DFT results

Q: What does PET-OMAD-S (machine-learned potential) give for the point defect Re_{Nb} in NbIr₃ in Pm-3m, No. 221 (1 in 8)?
A: The substitution energy E_sub is 2.2 eV.

Task: estimate the GGA-PBEsol result for the (11-20) surface of delafossite PdCoO₂ in R-3m, No. 166 (5.6 Å film).
Answer: magnetic moment 0.2 μB/atom

Task: estimate the HSE result for Sn₂O₃ in R-3, No. 148.
Answer: theoretical lowest direct bandgap 3.502 eV and hole effective mass (harmonic mean over directions) 0.612 m_0

Q: What does r²SCAN give for Zr6ON3 in R3?
A: The V/N is 14 Å³/atom.

Task: estimate the HSE result for the (11-20) surface of ordered CdS₀.₂Se₀.₆Te₀.₂ in R3m, No. 160 (4.3 Å film).
Answer: theoretical lowest direct bandgap 2.792 eV

Task: estimate the HSE result for Sn substituting for In (4-fold site) in tetragonal InTe in I4/mcm (1 in 16) (remark: doubtful).
Answer: cell spin magnetic moment 1 Bohr magnetons

Q: What does r²SCAN give for a neutral Ta vacancy in Ba2FeTaO6 in Fm-3m (40-atom cell) (remark: not the ground state)?
A: The cell spin magnetic moment is 15 Bohr magnetons and the maximum spin magnetic moment on a single atom is 3.809 Bohr magnetons.

Task: estimate the GGA-PBEsol result for the (100) surface of BaRh₂Zn₂ in I4/mmm, No. 139 (6.7 Å film).
Answer: E_vac − EF 3.7 eV

Q: What does GGA-PBEsol give for a (110)-oriented slab of Fe₃PtNi₂ (about 7 Å thick (on the ordered crystal's own axes), with Ru for the outermost Fe)?
A: The density of states within about 0.2 eV of the Fermi energy is 1.414 states/eV per atom, the spin polarisation near the Fermi level is 12.62 % and the maximum spin magnetic moment on a single atom is 2.698 Bohr magnetons.

Task: estimate the r2SCAN+SOC result for the (001) surface of LaIrZn in Pnma, No. 62 (12.3 Å film) (remark: doubtful: it includes the strain energy of another functional's geometry).
Answer: γ_surf 1.2 J/m^2

Q: What does GGA-PBEsol give for the neutral point defect Hᵢ in MnGa₄Al in I4/mcm, No. 140 (24-atom cell)?
A: The density of states within about 0.4 eV of the Fermi energy is 0.569 states/eV per atom, the spin polarisation near the Fermi level is -8.82 %, the cell spin magnetic moment is 4.551 Bohr magnetons and the maximum spin magnetic moment on a single atom is 1.269 Bohr magnetons.

Task: estimate the PET-MAD-S 1.6 (machine-learned potential) result for LaInZnTe3 in P21/m.
Answer: E_form -1.0 eV atom⁻¹

Q: What does HSE give for Y4Al3GaO12 in P-1?
A: The average bond length from Al to its 6 closest atoms is 1.916 Å.

Task: estimate the GGA-PBEsol result for the neutral point defect Cᵢ in Fe₃Pt₄PdNi₄ in Pm, No. 6 (24-atom cell, from the pure elements).
Answer: formation energy 1.0 eV

Task: estimate the r²SCAN result for the neutral point defect V_{Te} (4-fold site) in Cu₂ZrSTe₂ in P-1, No. 2 (24-atom cell).
Answer: cell spin magnetic moment 2 Bohr magnetons and maximum spin magnetic moment on a single atom 0.591 Bohr magnetons

Task: estimate the DFT-LDA result for Rb₂PbSnGeSe₄ in Cm, No. 8 (remark: doubtful: it includes the strain energy of another functional's geometry).
Answer: enthalpy of mixing ΔH_mix from the C2/m end members Rb₂PbSn₂Se₄ and Rb₂PbGe₂Se₄ -3.919 meV atom⁻¹

Q: What does WC give for Rh2BiPS2 in P21?
A: The hole effective mass (harmonic mean over directions) is 0.463 m_0 and the median photon energy hν for optical transitions is 2.431 eV.

Q: What does r²SCAN give for ordered Cd₀.₂₅Hg₀.₂₅Zn₀.₅S₀.₇₅Se₀.₂₅ in Cm, No. 8?
A: The E_form is -0.7 eV atom⁻¹.

Q: What does MS-B86bl give for the point defect Zn_{Pd} in Rh₇Pd in Fm-3m, No. 225 (1 in 4) (remark: doubtful: it includes the strain energy of another functional's geometry)?
A: The substitution energy E_sub is -0.8 eV.

Task: estimate the SCAN+rVV10 result for a (010) film of ScHf5C6 (about 10 Å thick ({110} on the underlying cubic axes), with Ta for the outermost Hf).
Answer: E_vac − EF 4.6 eV

Task: estimate the PET-MAD-S 1.6 (machine-learned potential) result for a neutral S vacancy (site 1 of 4) in TiSn3S4Se4 in Pm (24-atom cell, from the pure elements) (remark: doubtful: it includes the strain energy of another functional's geometry).
Answer: formation energy 1.8 eV

Task: estimate the DFT-LDA result for the neutral point defect Ag_{I} (site 2 of 2) in AgGaBr₂I₂ in P1, No. 1 (30-atom cell, from the pure elements) (remark: doubtful: it includes the strain energy of another functional's geometry).
Answer: formation energy 2.8 eV

Q: What does PET-OMat-S (machine-learned potential) give for Ti5Pd2NiSi8 in Pm?
A: The E_form is -0.5 eV atom⁻¹.

Task: estimate the r²SCAN result for ZnFePO5 in P-1.
Answer: cell parameter a 5.449 Å, lattice constant b 5.450 Å and c-axis lattice parameter 7.003 Å

Task: estimate the OFR2 result for the point defect Au_{Ni} (site 2 of 5) in TiNi₁₂Sb₃ in P4/mmm, No. 123 (8.33% Au).
Answer: density of states within about 0.4 eV of the Fermi energy 0.771 states/eV per atom

Q: What does GGA-PBEsol give for a (100) film of Rb2NiSb2 (about 7 Å thick (on the ordered crystal's own axes), with P for the outermost Sb)?
A: The ionization potential (IP) is 1.9 eV.

Task: estimate the HISS result for the neutral point defect Siᵢ in Ge₁₀SiC in Cm, No. 8 (36-atom cell).
Answer: density of states within about 0.4 eV of the Fermi energy 0.011 states/eV per atom

Q: What does BEEF-vdW give for the point defect Ag_{Na} in KNaOsCl₆ in P312, No. 149 (1 in 6)?
A: The cell spin magnetic moment is 12 Bohr magnetons and the maximum spin magnetic moment on a single atom is 1.460 Bohr magnetons.

Task: estimate the GGA-PBEsol result for the neutral point defect V_{Rh} (site 2 of 2) in Rh₂PtAl in I-4m2, No. 119 (32-atom cell, from the pure elements).
Answer: formation energy 0.9 eV

Task: estimate the GGA-PBEsol result for the (110) surface of VMo₂ in Cmcm, No. 63 (12.0 Å film).
Answer: E_vac − EF 3.8 eV

Q: What does HSE give for the (10-10) surface of MgLaNi2As2 in P-3m1 (10.7 Å film)?
A: The theoretical electronic band gap is 0.0 eV.

Task: estimate the r²SCAN result for CdAlAsSe in R3m, No. 160.
Answer: E_form -0.7 eV atom⁻¹